Simulation summary

HgZn₂S₂Se (P3m1), Al-on-Hg substitution, 1 in 4 by SCAN -> computed widest gap near the Fermi level 1.168 eV, computed gap between filled and empty levels 0.000 eV
Se (Pm3̄m) by r2SCAN -> lattice constant a 2.814 Å, density 5.884 g/cm³, mean distance to the nearest neighbour 2.814 Å, mean distance from Se to its 6 nearest neighbours 2.814 Å; vs expt.: a = 2.97 Å (α'-Se cubic); Se (gray (metallic), hexagonal, P3121): density = 4.81 g/cm³ (293 K)
Mg₃RhPd₂Ga₃ (P6̄2m), Ca-on-Mg substitution, 1 in 9 by HSE06 -> substitution energy -0.03 eV
MgZr₂In (I4/mmm), neutral N in an interstitial position, 32-atom cell, from the pure elements by r2SCAN-L (remark: doubtful: it includes the strain energy of another functional's geometry) -> formation energy -2.54 eV
Sc₂Pt₄AlSi (Amm2), (010) facet, 5.3 Å film by PBEsol (remark: doubtful) -> density of states within about 0.2 eV of the Fermi level 0.584 states/eV per atom
MgCd₂S₃ (Immm) by BEEF-vdW -> computed smallest direct gap 0.887 eV
Nb2Ir2GaBi (Fdd2) by r2SCAN+SOC -> computed widest gap near the Fermi level 0.681 eV, computed gap between filled and empty levels 0.681 eV
Ni₃In (I4/mmm) by PBEsol+SOC (remark: doubtful: the average over energy may be far from the value at the Fermi level itself, and can even change the other way) -> density of states within about 0.2 eV of the Fermi level 1.345 states/eV per atom
PtNi₃Al₄ (I4/mmm), Cd-on-Al substitution, 1 in 16 by r2SCAN -> lattice constant a 4.116 Å, lattice constant c 11.95 Å, mean distance from the doped site to its 14 nearest neighbours 2.779 Å, change in volume per atom 1.560 %
Sc₄GeTeSe₂ (P2/m) by PBEsol -> density of states within about 0.4 eV of the Fermi level 0.418 states/eV per atom
CaMnF₆ (C2/m), (100) facet, 11.7 Å film by HSE06 -> computed band gap 5.05 eV
Fe₅Sn (C2/m), (010) facet, 8.2 Å film by HSE06 -> work function 4.38 eV